First-principles data

* amorphous Ga-Zn-O with Ga:Zn = 1:5, O atom (bonded to 1 Ga and 3 Zn; 2.61 Å from the defect) at an O vacancy holding one H (charge +1; as H on metal; the missing O was bonded to 1 Ga and 3 Zn; nearest metals Zn at 1.5 Å, Zn at 2.1 Å, Zn at 2.1 Å, Ga at 2.4 Å and Zn at 3.4 Å): r²SCAN (remark: such values missed their lab check; a learned potential made the glass) ¹⁷O quadrupolar coupling constant C_Q -2.98 MHz, electric-field-gradient (EFG) asymmetry η 0.76
* O-deficient site (V_O) with added N close to the a-HfO<sub>2</sub>/a-InGa<sub>3</sub>Zn<sub>2</sub>O<sub>8</sub> interface, at a depth of 0.1 Å in amorphous HfO<sub>2</sub> from interface 2: HSE (remark: one site in one model; this method missed its lab check) Fermi-contact term A<sub>iso</sub> for N-14, atom of highest spin density, q = +2 21.3 MHz
* beta-silicon nitride, Rh substitutional on Si, spin-polarized, total moment 0 μB at charge state +1 and 1 μB at charge state 0: DD-r²SCAN (0/+) charge transition level above the VBM 1.51 eV, (0/+) charge transition level below the CBM 5.44 eV
* decomposition of SiH<sub>3</sub>Cl* into SiH<sub>3</sub>* and Cl* over Si/Ti-terminated TiSi<sub>2</sub>(131) in the C54 phase (lattice constants ordered a < b < c): r²SCAN+rVV10//rev-vdW-DF2 (remark: the same calculation in rev-vdW-DF2 missed its lab check; it probably has a faster way to split) forward activation barrier from the adsorbed reactant 0.20 eV, transition-state energy relative to the gas-phase reactant -1.41 eV
* Mo(cyclo-CCHCHCHCH)* → Mo* + cyclo-CCHCHCHCH* on Mo(321): harmonic transition-state theory on rev-vdW-DF2 (remark: this method missed its lab check on barriers) log10 k<sub>fwd</sub> (s⁻¹) at 200 °C 6.5, log10 k<sub>fwd</sub> (s⁻¹) at 300 °C 7.6, log10 k<sub>fwd</sub> (s⁻¹) at 400 °C 8.4, log₁₀(k_−1/s⁻¹), reverse step, per site with θ = 1 for each reacting adsorbate, T = 300 °C 9.0
* Al(acac)Cl* → Al(acac)* + Cl* on the Al/Rh-terminated RhAl(110) surface, acac: acetylacetonate: rev-vdW-DF2 TS Al···Cl distance (bond cleavage) 2.70 angstrom, ν<sub>imag</sub> of the transition state (magnitude, slab frozen) 56 1/cm, net Bader charge of the adsorbate at the transition state 0.50 e, zero-point energy contribution to the forward activation barrier 0.02 eV
* molybdenum tetraiodide (MoI<sub>4</sub>) (Cmc2<sub>1</sub>): r²SCAN+rVV10//rev-vdW-DF2 (remark: open d shells are described poorly without a U; only collinear orders in a small cell were searched) net magnetic moment per f.u. 0.00 μ_B, maximum local magnetic moment 1.17 μ_B
* CrB-type scandium monosilicide, after r2SCAN structural relaxation, unit cell with c < a < b: LAK areal ballistic conductance for transport normal to the (111) plane 0.610 ×10¹⁵ S/m²
* Ti at the Σ5 (001) twist grain boundary in fcc Rh, 1.38 solute atoms per nm²: GGA-PBEsol (remark: the same calculation in r2SCAN missed its lab check) segregation energy at the most favorable segregation site, referenced to the lowest-energy bulk Rh site (negative means segregation is favorable) -0.16 eV
* AlH(acac) adsorbed on Al/Co-terminated CoAl(110), acac: acetylacetonate: RPBE//rev-vdW-DF2 (remark: the same calculation in rev-vdW-DF2 missed its lab check) ΔE<sub>f</sub> [Al(s), CH<sub>4</sub>(g), H<sub>2</sub>O(g), H<sub>2</sub>(g) reference] 3.16 eV
* intermediate of the gas-phase reaction Al(CH3)3 + Si(OH)3(Si(OH)3) → Al(Si(OH)3)(CH3)2 + Si(OH)3(CH3), singlet, whose only reacting bonds are the old Si-Si and the new Si-C; second reactant: a molecular model of an oxygen vacancy, which is an Si-Si bond; surface modeled: silica: ωB97X-D3(BJ) entropy relative to the separated reactants at 298 K and 1 bar -206.2 J/(mol K), length of the shorter additional bond between the reactants (Al-O) 1.86 angstrom, MBO(Al–O) for the shorter additional inter-reactant bond 0.66, Al···O separation in the longer of the additional bonds joining the reactants 1.88 angstrom, MBO(Al–O) for the longer additional inter-reactant bond 0.64, Hirshfeld partial charge summed over the first reactant's atoms 0.01 e
* cation–anion codoped Pca2₁ HfO<sub>2</sub> (La on 3.12% of cation sites, F on 1.56% of anion sites), stress-free, one Hf<sub>31</sub>LaO<sub>63</sub>F SQS, homogeneous ferroelectric reversal along the tetragonal-mediated path: r²SCAN+rVV10 (remark: not checked against measurements; the tetragonal structure is distorted) ferroelectric switching barrier 85.9 meV per formula unit, energy difference between the reversed and initial states at fixed dopant positions 8.5 meV per formula unit, c-axis spontaneous polarization, half the polarization change on switching 52.3 μC/cm2
* cubic Y2O3 (Ia-3), vacancy of Y, charge 0, spin 1/2, on the Y site with 6 O at a mean 2.28 Å, about C2 symmetry, nucleus: O with 1 O at 1.32 Å and 2 Y at 2.57 to 2.61 Å, with the most spin, mean of 2 alike: HSE ¹⁷O principal hyperfine coupling constant (smallest in magnitude) 35.7 MHz, ¹⁷O HFC principal value A<sub>ii</sub> (second largest in magnitude) 39.0 MHz, largest-magnitude principal value of the ¹⁷O hyperfine tensor -215 MHz, core-polarisation term of the isotropic ¹⁷O HFCC 69.3 MHz
* α-AlF3(01-12) at its fivefold site, reaction AlCl2* + F* → Al vacancy + AlFCl2(g) at a top Al atom (originally bonded to 5 F), 1.92 nm² cell: rev-vdW-DF2//r²SCAN+rVV10 (remark: not checked against measurements; a state may be metastable) energy change on desorption of the etch product 3.73 eV
* tetragonal (P42/nmc) HfO2 with Sr on 6.25% of the cation sites and compensating vacancies on 3.12% of the O sites, clamped to the polar phase's (001) plane at 0% biaxial strain, in its own lowest orientation, one quasi-random Hf30Sr2O62 cell: r²SCAN+rVV10 (remark: not checked against measurements; the tetragonal cell is distorted, and is tetragonal only on average) shortest lattice parameter of the pseudocubic cell 5.021 angstrom, median of the three pseudocubic lattice parameters 5.096 angstrom, longest pseudocubic lattice constant 5.258 angstrom
* (10-10)-oriented AlN functionalized with a single NH<sub>2</sub> at every surface Al site and a single H at every surface N site, reaction N-AlEt2* + H → N-AlEt(CH2CH2)* + H2 (hydrogen abstraction by a radical; following N-H* + AlEt3 → N-AlEt2* + C2H6; the grafted Al is bonded to one N and one NH2 of the surface), lateral cell size 0.93 nm²: transition-state theory on RPBE//r²SCAN+rVV10 (remark: not checked against measurements) decadic logarithm of the rate of passage over the barrier (s⁻¹ per empty site) starting from gas at 1 Torr and 100 °C 5.7, decadic logarithm of the rate of passage over the barrier (s⁻¹ per empty site) starting from gas at 1 Torr and 200 °C 5.7, decadic logarithm of the rate of passage over the barrier (s⁻¹ per empty site) starting from gas at 1 Torr and 300 °C 5.7